Calculated properties

Formula  Symmetry  Case  Method  Remark  Result
amorphous Ga-Zn oxide (Ga:Zn = 1:1)  -  O atom (bonded to 2 Ga and 2 Zn at 1.87 to 2.10 Å), defect-free, quenched sample 8  r²SCAN with semicore states  such values missed their lab check; a learned potential made the glass  C_Q (e²qQ/h) of ¹⁷O -1.97 MHz
In-Ga-O in the amorphous phase (In:Ga at. ratio 1:5)  -  O atom (of a hydroxyl; neighbours Ga at 1.87 Å (which has 4 O), Ga at 2.06 Å (5 O); H at 0.972 Å; 0.97 Å from the defect) at interstitial H (charge +1; as a hydroxyl; nearest metals Ga at 2.4 Å, Ga at 2.5 Å, Ga at 2.6 Å, Ga at 2.8 Å and Ga at 3.1 Å)  LAK on r²SCAN geometries  such values missed their lab check; a learned potential made the glass; includes a lasting rearrangement of the glass  C_Q (e²qQ/h) of ¹⁷O 6.79 MHz; η (EFG) 0.81
amorphous In-Ga-Zn-O (In:Ga:Zn = 1:3:6)  -  In atom (bonded to 5 O at 2.08 to 2.36 Å), quenched sample no. 6, free of defects  LAK on r²SCAN geometries  such values missed their lab check, which had only other elements; a learned potential made the glass  QCC C_Q for In-115 281 MHz
aqueous-phase oxidation of Cd(OH)(H$_{2}$O)$_{2}$-TeH (a model cluster for CdTe) with H$_{2}$O$_{2}$ at the Cd-Te bond  -  with 3 more explicit water molecules and 1 mol dm⁻³ etchant, oxidation in more than one step, not the most favourable route found  r²SCAN-D4/SMD//B3LYP-D4  this method missed its lab check; the metal has fewer neighbors than in many solids, so may react far more easily than its film; the metal may hold too few waters; ωB97M-V's barriers on metals are below measured ones  ΔG‡ at 25 °C (maximum rise in G from the reactants or any prior minimum) 50.5 kJ/mol
HfSiO4  I41/amd  Fe on Hf's site, charge -1, spin 5/2, about D2d symmetry, nucleus: Si with 4 O at 1.62 to 1.63 Å, 3.56 Å from the atom with the most spin, mean of 4 alike  HSE  the isotropic part lacks core polarization  smallest-magnitude principal value of the ²⁹Si hyperfine tensor -1.67 MHz; median-magnitude eigenvalue of A(²⁹Si) -1.72 MHz; silicon-29 hyperfine interaction along the principal axis of strongest coupling -3.36 MHz
subsurface interstitial N under the ferromagnetic Ni(111) surface  -  nitrogen overlayer of 4.2 atoms/nm² (2 per cell), most loosely bound atom at its most stable interstitial site within a depth of 2.15 Å, others left adsorbed  rev-vdW-DF2  -  ν$_{min}$(N) (lowest of 3 modes, fixed host) 539 1/cm; middle of three vibrational eigenfrequencies with only the N atom free to move 557 1/cm; frequency ν of the stiffest of the three localized N modes with the host held fixed 575 1/cm
cubic Sc$_{2}$O$_{3}$  No. 206  substitutional Al on the Sc site complexed with substitutional N on the O site, q = +4, point group C1  r²SCAN  -  average distance between the defect N atom and 2 neighboring O atoms 1.329 angstrom; average distance between the defect Al atom and 3 neighboring O atoms 1.743 angstrom; total magnetic moment (spin contribution) 1 μ_B
ferroelectric orthorhombic HfO$_{2}$  -  substitutional Ta on the Hf site complexed with substitutional Zr on the Hf site, charge -1, spin 1, about C1 symmetry, nucleus: Hf with 7 O at 2.05 to 2.23 Å, 3.42 Å from the atom with the most spin  DD-PBE0 on HSE06 geometries  hardly checked against measurements for such a metal; the electron may be partly the host's own; the isotropic part lacks core polarization  ¹⁷⁷Hf isotropic hyperfine parameter a$_{iso}$ 9.30 MHz; axial part (A∥ − A$_{iso}$)/2 of the ¹⁷⁷Hf hyperfine tensor 0.22 MHz
amorphous In-Ga-Zn-O (In:Ga:Zn = 4:1:1)  -  O atom (bonded to 3 In and 1 Zn; 3.55 Å from the defect) at an O vacancy (charge +2; the missing O was bonded to 3 In and 1 Ga; nearest metals Ga at 2.3 Å, In at 2.6 Å, In at 2.6 Å, In at 2.6 Å and Zn at 2.7 Å)  LAK on r²SCAN geometries  such values missed their lab check; a learned potential made the glass  C_Q (e²qQ/h) of ¹⁷O -1.85 MHz
chd adsorbed on Ru(0001) precovered with 3.1 Me-amd per nm²  -  1.59 nm² cell, Me-amd: N,N'-dimethylacetamidinate, chd: 1,3-cyclohexadiene  rev-vdW-DF2  -  net QTAIM charge on the adsorbate 0.00 e; ΔΦ$_{ads}$ 0.05 eV; upper end of the adsorbate's harmonic vibrational spectrum 3084 1/cm
bare GaAs(110)  -  Cl atom (bonded to Ti, and to Ga of the surface; one of 2 alike) of intact adsorbed TiCl4, coverage 0.74 per nm²  HSE06 ΔSCF on r²SCAN+rVV10 geometries  its lab check passed, but had no case like this  Cl 2p3/2 BE (vs. E$_{vac}$ of the adsorbate-free surface, one-point calibration to experiment) 203.76 eV
free-standing rutile (P42/mnm) TiO$_{2}$(110) slab with 6 cation layers  -  2 × 1 lateral supercell, no passivation, Al_Ti ×2 and V_O ×1 per 38 Å² cell, dopants in the outermost cation plane  LDA on r²SCAN+rVV10 geometries  the same calculation in r2SCAN+rVV10 missed its lab check  segregation energy E$_{seg}$ relative to the slab centre (negative = favourable) -0.003 eV per Al
pristine (110) facet of Nb  -  ordered monolayer of the thiol C6H6S (R-SH → RS* + ½ H2, R = phenyl), packing density 5.21 molecules/nm², 2 per supercell  optB88-vdW on rev-vdW-DF2 geometries  not checked against measurements  grafting energy per molecule from the vapour onto the ungrafted surface (favourable when negative) -2.91 eV
the first transition state in the aqueous cleavage of the Si-N bond of SiF3-NHSiH3 (a cluster model of silicon nitride) by F⁻  -  4 further explicit waters, etchant at 1 mol/L, associative path; at this point: Si-F forms  B3LYP-D4/C-PCM  -  Si–N distance to the leaving group 1.660 angstrom; modulus of the imaginary frequency ω$_{i}$ 31 1/cm; forming Si–F bond distance 3.212 angstrom; entering group–reaction centre–leaving group angle 61 deg
Ni$_{2}$Si  No. 62  Ir diffusion via vacancies, replacing nickel, paired with a nickel vacancy, b the shortest and c the longest axis  r²SCAN  not checked against measurements  solute–vacancy binding energy (positive = attractive) 0.24 eV
H$_{3}$PO$_{4}$-mediated Ge–Si bond hydrolysis in GeH(OH)$_{2}$–SiH$_{3}$ (SiGe cluster model) in water  -  1 M etchant, +3 explicit H2O, direct reaction, no adduct formed  LC-ωPBE-D3(BJ)/SMD//B3LYP-D4  this method missed its lab check; ωB97M-V's barriers for Ge and SiGe are far above those from measured etch rates  ΔG‡ at 25 °C (maximum rise in G from the reactants or any prior minimum) 170.5 kJ/mol; log10 k (Eyring, per bond, k in s⁻¹, 25 °C, 1 M etchant) -17.1